When the reaction Zr(N(CH3)2)3(Cp)* + H* → Zr(N(CH3)2)2(Cp)* + HN(CH3)2* on Si-terminated ZrSi2(021) (axes c < a < b) is calculated with r2SCAN+rVV10//rev-vdW-DF2 (remark: the same calculation in rev-vdW-DF2 missed its lab check; the saddle is only one stage's, and another may be higher; DFT didn't follow the whole path), the Ea relative to separately adsorbed reactants is 1.20 eV.

We ran rev-vdW-DF2 on the reaction Ir(acac)3* + H* → Ir(acac)2* + Hacac* on Ir(100) (Hacac: acetylacetone (enol), acac: acetylacetonate) (remark: this method missed its lab check; only an estimate, as no saddle converged) and found that its Ea relative to separately adsorbed reactants is 2.29 eV.

We ran r2SCAN+rVV10//rev-vdW-DF2 on the surface reaction HfCl4* + SiH3* → HfCl3* + SiH3Cl* on the Si-terminated HfSi(210) surface (axes b < c < a) (remark: the same calculation in rev-vdW-DF2 missed its lab check) and found that its Ea relative to separately adsorbed reactants is 1.01 eV.

When the MoF6* + Si* → MoF5* + SiF* step on Mo/Si-terminated MoSi2(110) (tetragonal phase) is calculated with RPBE//rev-vdW-DF2 (remark: a lower path, on which other bonds change too, may exist; the barrier may be too low, as DFT didn't follow the whole path), the Ea relative to separately adsorbed reactants is 0.77 eV.

We ran optB88-vdW//rev-vdW-DF2 on the reaction NiCl2* + Al* → AlCl* + NiCl* on the Ni(111) surface (remark: the same calculation in rev-vdW-DF2 missed its lab check; the saddle is only one stage's, and another may be higher; a lower minimum lies just before the saddle; DFT didn't follow the whole path; the top lies below the separated reactants or products) and found that its Ea relative to separately adsorbed reactants is -0.14 eV.

We ran r2SCAN+rVV10//rev-vdW-DF2 on the reaction SiCl* + H* → HCl* + Si* on Ni-terminated δ-Ni2Si(100) (axes b < a < c) precovered with 15.3 Si per nm² (1.05 nm² cell) (remark: the same calculation in rev-vdW-DF2 missed its lab check on clean surfaces' barriers; the surface itself rearranges; the barrier may be too high, as the path starts above the reactants' lowest state) and found that its Ea relative to separately adsorbed reactants is 1.95 eV.

When the reaction Si3H8* + F* → SiH3SiH2SiH2* + HF* on Ru/Si-terminated CsCl-type RuSi(110) precovered with 12.3 F per nm² (0.97 nm² cell) is calculated with RPBE//rev-vdW-DF2 (remark: the surface itself rearranges; the layer rearranges into a lower form than its reference; an adsorbed state may be short-lived; it may split as it lands; the layer has a lower arrangement that the search missed; the barrier may be too high, as the path starts above the reactants' lowest state; may include a further rebuilding of the surface), the Ea relative to separately adsorbed reactants is 2.74 eV.

When the reaction Ni(iPr-amd)2* + H* → Ni(iPr-amd)* + HiPr-amd* on Si-terminated NiSi2(111) (HiPr-amd: N,N'-diisopropylacetamidine, iPr-amd: N,N'-diisopropylacetamidinate) is calculated with RPBE//rev-vdW-DF2 (remark: the path may rise further; only an estimate, as no saddle converged), the Ea relative to separately adsorbed reactants is 1.82 eV.